We ran r2SCAN0 on KZnAs (P4/nmm) and found that its calculated minimum direct band gap is 1.720 eV. We ran PET-OMat-S (machine-learned potential) on tetragonal Al2 Ga1 Hf1 (P4/mmm, tetragonal) and found that its Hill-averaged shear modulus G_H is 49.99 GPa, its VRH-averaged elastic modulus E is 127.9 GPa, its elastic stiffness c11 is 161.3 GPa, its elastic stiffness c12 is 74.36 GPa, its elastic stiffness c13 is 64.05 GPa and its elastic stiffness c33 is 143.4 GPa. We ran PBEsol on trigonal Al5 N6 Sc1 (P3m1, trigonal) (biaxial ε_∥ = -3%, (0001) plane) and found that its lowest zone-center optical phonon frequency (negative if imaginary) is 58.75 1/cm. We ran PBEsol on hexagonal C1 Cu1 N1 Se1 (P63mc, hexagonal) (remark: doubtful: two programs disagree under PBEsol) and found that its lowest zone-center optical phonon frequency (negative if imaginary) is 23.90 1/cm. When HfPtSi (Pnma) is calculated with PBEsol (remark: without LO-TO splitting), the highest Γ-point phonon frequency is 400 1/cm. When monoclinic Ge1 S2 (P21/c, monoclinic) (lattice fixed to that of SiS2) is calculated with rVV10, the lowest zone-center optical phonon frequency (negative if imaginary) is 61.25 1/cm. We ran PET-OMat-S (machine-learned potential) on orthorhombic Au1 Cu1 Ni2 (Cmmm, orthorhombic) and found that its average volume per atom is 12.9 Å³/atom. When Cd2OS (P3m1) (at 1 GPa) is calculated with HSE06, the average volume per atom is 20.3 Å³/atom.